OFR2 gives the sodium iron bismuth oxide NaFe2BiO6 (space group R3) a computed band gap of 0.0 eV.

RS-DDH predicts that RbLi2SeCl (space group I4mm) (on the lattice of CsLi2SeCl) has a computed band gap of 4.8 eV.

DFT-LDA predicts that NaLiBe2P2 (space group P-3m1) has a computed band gap of 1.4 eV.

DFT (PBEsol) gives ordered In0.5Ga0.25Al0.25P (space group P3m1) a computed band gap of 0.7 eV. When In0.5Ga0.25Al0.25P (alloy, F-43m) is measured, the band gap is 2.25 eV (disordered alloy, at direct-indirect crossover composition).

r2SCAN meta-GGA predicts that the niobium tungsten iridium oxide NbWIrO9 (space group P3m1) has a computed band gap of 0.0 eV.

HSE06 hybrid DFT gives Rb2AsOF5 (space group I4mm) (+1% biaxial strain in the (110) plane) a computed band gap of 5.5 eV.

HSE06+D3(BJ) predicts that ZnPS3 (space group C2/m) has a computed band gap of 3.3 eV. Experiment gives it an optical gap of 3.4 eV.

HSE06 hybrid DFT gives InGa4P2As3 (space group R3m) (at 1 GPa) a computed band gap of 1.5 eV.

DD-PBE0 gives GeSi4 (space group I-4m2) (at 1 GPa) a computed band gap of 0.9 eV. In experiments on Si0.8Ge0.2 (alloy, amorphous), the optical gap is 1.62 eV (film, hydrogenated (a-Si1-xGex:H), glow discharge).

r2SCAN meta-GGA gives Ba4N2HCl (space group R-3m) a computed band gap of 1.3 eV.

r2SCAN meta-GGA gives KScSeTe (space group R3m) a computed band gap of 1.2 eV.

HSE06 hybrid DFT gives the strontium gallium oxide SrGa4O7 (space group C2/c) (+1.5% strain along [010], no Poisson relaxation) a computed band gap of 4.3 eV.

DFT (PBEsol) gives Au2SnS2Se (space group Cmc2_1) a computed band gap of 1.2 eV.

evGW0@r²SCAN gives Cd2PbHgSTe3 (space group Pm) a computed band gap of 1.0 eV.

DSH+SOC predicts that LaLuCu2O2Te2 (space group P4mm) (at the lattice parameters of LaLuCu2O2Se2) has a computed band gap of 2.0 eV.

HSE12s+SOC gives W3VC2Si2 (space group P3m1) a computed band gap of 0.0 eV.

r²SCAN0 gives Ga2SiSe (space group I-42d) ((100) in-plane biaxial strain of -1%) a computed band gap of 2.6 eV.

HSE06 hybrid DFT predicts that intermetallic TiNi2 (space group Fd-3m) (uniaxial [001] strain of -1.6%) has a computed band gap of 0.0 eV.

WC gives Sr2HfO4 (space group Pbam) a computed band gap of 3.4 eV.

DSH gives příbramite (CuSbSe2) a computed band gap of 1.3 eV. As measured, it has an optical gap of 1.05 eV.

r²SCAN+SOC predicts that intermetallic PtPd6Ag (space group Fm-3m) has a computed band gap of 0.0 eV.

DFT-LDA predicts that ordered Mg0.5Zn0.5Te (space group P-4m2) (uniaxial [001] strain of -2.4%) has a computed band gap of 1.7 eV.

DFT (PBEsol) gives Nb2SbAu9 (space group P-3m1) a computed band gap of 0.0 eV.

LC-ωPBE gives intermetallic Rb2Pt (space group Fm-3m) a computed band gap of 6.0 eV.